Computed values

crystal  space group  system  functional  remark  result
amorphous HfO$_{2}$ with 6.7 OH per 100 Å² of surface  -  reaction O-H* + HfCp(NMe2)3 → O-Hf(C5H5)(NMe2)2* + HNMe2 (HfCp(NMe2)3 = (cyclopentadienyl)tris(dimethylamido)hafnium) at a full inhibitor layer of butylamine (bound by BuNH2 + OH* → C4H10N* + H2O; 4.2 per nm²), less one molecule per cell,, in-plane cell area 1.19 nm², pressure of the gas 10 Pa  transition-state theory on HSE06-D3(BJ)//r²SCAN+rVV10  not checked against measurements; a surface atom is drawn up, over an unknown barrier; from a constrained structure, not a true saddle; one patch of a glass that a learned potential made; the separated products may be too high; the top may be a constrained point on the way into the layer; with estimated vibrations  log10 of the net rate per site in s⁻¹ at 150 °C, for this reaction in the absence of competing ones -15.2; log10 of the net rate per site in s⁻¹ at 250 °C, for this reaction in the absence of competing ones -13.7; log10 of the net rate per site in s⁻¹ at 350 °C, for this reaction in the absence of competing ones -12.6
In-Ga-Zn oxide (amorphous, 1:2:1 metal atomic ratio)  -  O atom (bonded to 2 In and 1 Ga; 3.30 Å from the defect) at an O vacancy (charge +2; the missing O was bonded to 1 In and 2 Ga; nearest metals In at 1.8 Å, Ga at 2.1 Å, Ga at 2.9 Å, Zn at 3.2 Å and Ga at 3.3 Å)  LAK on r²SCAN geometries  such values missed their lab check; a learned potential made the glass  ¹⁷O quadrupolar coupling constant C_Q 5.13 MHz
V_O defect in the interface region of a-HfO$_{2}$ on a-Al$_{2}$O$_{3}$  -  d = 0.3 Å from interface 2 into a-Al$_{2}$O$_{3}$, first shell 1 Al / 2 Hf  HISS  one site in one model; shallow levels aren't counted; the defect moves or rebonds away from this site; a lower structure may be missing  equilibrium trap charge state with E$_{F}$ at E$_{v}$ of a-HfO$_{2}$ 2 e; most stable charge state when E$_{F}$ lies at the CBM of a-HfO$_{2}$ 0.00 e
stepped 4H-SiC(000$\bar{1}$) surface with bilayer steps, H-terminated except at the reaction site  -  reaction SiCl2(g) → SiCl2* (addition to dangling bonds; one Si atom bonds to the bare site) at a bare Si atom at a step's edge, with an H-terminated Si neighbour, 2.62 nm² supercell  r²SCAN+rVV10  this method missed its lab check on barriers; no saddle was found  E$_{a}$ from the start of the path 0.00 eV
coherent Os/TiC(100) film-substrate system, with Os strained to the bare substrate  -  -  r²SCAN+rVV10  this method missed its lab check on wetting  incremental formation energy per atom of layer 1 vs. unstrained bulk metal (negative values indicate wetting) 1.96 eV; differential formation energy per atom of monolayer 2 (reference: unstrained bulk metal) -0.21 eV; differential formation energy per atom of monolayer 3 (reference: unstrained bulk metal) 1.04 eV; first-monolayer wetting energy per unit area relative to the bulk metal (negative = wetting) 3.37 J m⁻²; E$_{b}$(1 ML) = (E$_{slab}$ + N E$_{atom}$ − E$_{ML}$/slab)/N 6.60 eV
WSi$_{2}$  I4/mmm  substitutional H (H_Si) in the off-centre configuration  RPBE + defect scattering theory  not checked against measurements; only the initial slope, as a whole at.% may add far less; may not be converged with the cell's size  direction-averaged residual resistivity per atomic percent in the dilute limit 87.3 μΩ cm per at.%
the gas-phase dissociation In(NMe2) → In + NMe2  -  -  B2GP-PLYP-D3(BJ)//ωB97X-D3(BJ)  not checked against measurements  BDE at 0 K 2.56 eV
amorphous phase of SrTiO$_{3}$  -  reaction Ti-O + H2O → Ti-OH + H-O of one molecule with one Ti-O bond, for one 1.76 Å Ti–O bond chosen for a low-energy transition state, attacked Ti bonded to 5 O, leaving O bonded to 1 Ti and 2 Sr at 96° and 141° to that bond  r²SCAN+rVV10  barely checked against measurements; a learned potential made the glass; other bonds change too; probably about 0.2 eV too low, to judge by coupled cluster on molecules; the search is unsure in glasses with a metal; the attacked bond doesn't fully break  E$_{TS}$ (vs. free gas + empty glass) -0.50 eV
isolated neutral V–La atom pair  -  lowest-energy state found, with respect to the isolated atoms  scalar-relativistic PBE0  not checked against measurements  pair interaction energy at an interatomic distance of 2.2 Å -1.587 eV
aqueous conversion of [HfCl2(H2O)5]²⁺ (pentagonal bipyramidal, singlet) to [HfCl2(H2O)6]²⁺ (dodecahedral, singlet)  -  equation balanced using liquid H2O  ωB97M-V/SMD//B3LYP-D4 with 12 explicit outer waters and a learned potential's vibrations  not checked against measurements; unsure by about 10 kJ/mol  change in standard Gibbs free energy at 25 °C 7.0 kJ mol⁻¹
glassy SiO$_{2}$ of low density  -  one CO2 molecule, most stable site in a single supercell, center 3 Å from the nearest unperturbed host atom, shortest guest–host distance d(C–O) = 3.01 Å, static  r²SCAN+rVV10  the glass is a bond-switching model  harmonic wavenumber ν̃ of the highest-frequency guest mode in a rigid glass matrix 2420 cm⁻¹; 2nd highest harmonic eigenfrequency of the guest with the glass immobilised 1360 cm⁻¹; ω$_{harm}$ of the guest (3rd highest mode, fixed host) 640 cm⁻¹; harmonic wavenumber ν̃ of the 4th highest guest mode in a rigid glass matrix 640 cm⁻¹; harmonic wavenumber ν̃ of the 5th highest guest mode in a rigid glass matrix 100 cm⁻¹; harmonic wavenumber ν̃ of the 6th highest guest mode in a rigid glass matrix 80 cm⁻¹
gas-phase reaction ZnBr2 → ZnBr + Br  -  -  ωB97M-V//PBE0-D3(BJ) in PySCF  -  reaction enthalpy at 298 K 367.1 kJ mol⁻¹
amorphous InGaZnO4 of low density (5.53 g/cm³)  -  Ga atom (neighbours O at 1.79, 1.82, 1.85 and 1.94 Å; nearest metal Ga at 3.01 Å; 2.51 Å from the defect) at interstitial H (charge +1; as a hydroxyl; nearest metals Zn at 2.5 Å, Ga at 2.5 Å, Zn at 2.5 Å, Ga at 2.7 Å and Zn at 3.0 Å)  LAK on r²SCAN geometries  such values missed their lab check; a learned potential made the glass; the sign means little, as η is near 1  ⁷¹Ga quadrupolar coupling constant C_Q 19.0 MHz; quadrupolar asymmetry 0.92
isolated neutral Kr–W atom pair  -  lowest-energy state found, with respect to the isolated atoms  scalar-relativistic MP2  not checked against measurements; lacks spin-orbit coupling, which matters here  pair interaction energy at an interatomic distance of 1.8 Å 8.297 eV; pair interaction energy at an interatomic distance of 2 Å 3.976 eV; pair interaction energy at an interatomic distance of 2.2 Å 2.025 eV; pair interaction energy at an interatomic distance of 2.4 Å 0.954 eV; pair interaction energy at an interatomic distance of 2.6 Å 0.456 eV; pair interaction energy at an interatomic distance of 2.8 Å 0.211 eV
dimerized Si(100)-(2×1) surface saturated with one H atom per dimer atom  -  reaction PH3 → PH2* + H* (opening one of the surface's Si-Si bonds), in-plane cell area 1.18 nm², pressure of the gas 10 Pa  transition-state theory on HSE06-D3(BJ)//r²SCAN+rVV10  r2SCAN+rVV10 missed its lab check on sticking probabilities; the product can fall back, so it assumes a further step that takes 1 s  log10 of the net rate per site in s⁻¹ at 150 °C, for this reaction in the absence of competing ones -13.1; log10 of the net rate per site in s⁻¹ at 250 °C, for this reaction in the absence of competing ones -10.4; log10 of the net rate per site in s⁻¹ at 350 °C, for this reaction in the absence of competing ones -8.6; log10 of the net rate per site in s⁻¹ at 450 °C, for this reaction in the absence of competing ones -8.5
clean ruthenium (0001) surface  -  reaction RuCpEt(CO)2 → C9H9O2Ru* + H* (by C-H scission; RuCpEt(CO)2 = dicarbonyl(cyclopentadienyl)(ethyl)ruthenium) at a full inhibitor layer of aniline (bound by aniline → C6H6N* + ½ H2; 1.9 per nm²), 1.57 nm² surface unit cell  r²SCAN+rVV10  not checked against measurements; a higher saddle may lie on the way; an unconfirmed saddle  apparent barrier (transition state vs. separated reactants) -1.44 eV; activation energy E$_{a}$ referenced to the adsorbed state 0.50 eV; TS energy on the inhibited surface relative to that on the uninhibited surface, each at its best site 1.60 eV